Calculated properties

Crystal  System  Method  Rhodium–chlorine distance for the bond that the reaction cleaves [Å]  Rh–Cl Mayer BO (bond cleaved in the reaction)  Aluminum–carbon distance for the bond that the reaction cleaves [Å]  Al–C Mayer BO (bond cleaved in the reaction)  Rh–C distance (bond formed in the reaction) [Å]  Mayer bond order for the rhodium–carbon bond established in the course of the reaction
pre-reaction complex of the gas-phase ligand exchange RhCl(CO)2 + Al(CH3)3 → Rh(CH3)(CO)2 + Al(CH3)2Cl  multiplicity = 1  ωB97X-D3(BJ)  2.31  0.84  2.18  0.49  2.16  0.63